Simulation summary

Crystal & Space group & System & Functional & Result \\
\hline
tetragonal NiGe & P4/nmm, no. 129 & -1.5% biaxial strain in the (110) plane & HISS & average DOS within approximately ±0.2 eV of the Fermi level 0.210 states/eV per atom; mean magnitude of the group velocity on the Fermi surface 8.676 10⁵ m/s; energy relative to the unstrained structure 7.341 meV/atom; mean in-plane normal stress in the tension-positive convention -6.590 GPa \\
tetragonal TaAl$_3$ & P4/mmm, no. 123 & - & r2SCAN meta-GGA & average DOS within approximately ±0.2 eV of the Fermi level 0.374 states/eV per atom; mean magnitude of the group velocity on the Fermi surface 6.514 10⁵ m/s; modulus of rigidity (Hill average) 49.37 GPa; Young's modulus E in the Hill approximation 130.2 GPa; C11 277.9 GPa; C12 59.50 GPa \\
rhombohedral CaYIrRh$_3$ & R3m, no. 160 & +2.4% shear strain between [0001] and [1-100] & r2SCAN meta-GGA & average DOS within approximately ±0.2 eV of the Fermi level 0.786 states/eV per atom; energy relative to the unstrained structure 1.795 meV/atom; shear stress τ 1.321 GPa \\
MoPd & Pmma & - & GGA-PBEsol & average DOS within approximately ±0.2 eV of the Fermi level 0.804 states/eV per atom; mean magnitude of the group velocity on the Fermi surface 3.804 10⁵ m/s \\
orthorhombic TiAuB & Cmcm, no. 63 & - & r2SCAN meta-GGA & average DOS within approximately ±0.2 eV of the Fermi level 0.348 states/eV per atom \\
cubic V$_3$In & Pm$\bar{3}$n, no. 223 & - & r2SCAN meta-GGA & average DOS within approximately ±0.2 eV of the Fermi level 1.810 states/eV per atom \\
tetragonal Cd$_2$PtAg & P4/mmm, no. 123 & on the lattice of Mg2PtAg & SCAN+rVV10 & average DOS within approximately ±0.2 eV of the Fermi level 0.301 states/eV per atom; mean magnitude of the group velocity on the Fermi surface 10.15 10⁵ m/s \\
cubic NbRu$_2$Al & Fm$\bar{3}$m, no. 225 & +1.5% biaxial strain in the (001) plane, other dimensions held & GGA-PBEsol & average DOS within approximately ±0.2 eV of the Fermi level 0.076 states/eV per atom; energy relative to the unstrained structure 11.38 meV/atom; mean in-plane normal stress in the tension-positive convention 8.200 GPa \\